AlCo₃ (Pm-3m), under biaxial strain of +1.5% in the (001) plane | DFT (LDA) | magnetization M 0.87 μB/atom
MgLa₂VO₆ (R-3) | LAK | magnetization M 0.10 μB/atom
EuCu₄Sn₂ (I4/mcm) | DFT-PBEsol | magnetization M 0.99 μB/atom
FeCoPt₅ (R3m), +0.5% uniaxial deformation along [0001] | DFT-r2SCAN | magnetization M 0.97 μB/atom
FeSi (P2₁/c) | PBEsol+SOC | magnetization M 0.40 μB/atom [experiment: FeSi (phase not stated): saturation moment per atom 0.1 μB (5 K, disordered alloy, per Fe atom, magnetisation measurements)]
CoGeF₄ (C2/c) | DFT-r2SCAN | magnetization M 0.50 μB/atom
Co5Al4Ge (P4/mmm) | DFT (LDA) | magnetization M 0.06 μB/atom
La₃Co₇Pd₂ (R-3m), in the La₃Ir₇Pd₂ lattice | DFT-PBEsol | magnetization M 0.70 μB/atom